DFT results

According to r²SCAN, silver at the Σ13 (510)[001] symmetric tilt boundary of face-centered cubic Cu (solute concentration at the boundary of 1 atom/0.98 nm²) (remark: not checked against measurements) has a segregation energy to the free surface, referenced to a substitutional solute in bulk Cu, most favourable site on either fracture surface (negative favours segregation) of -0.86 eV.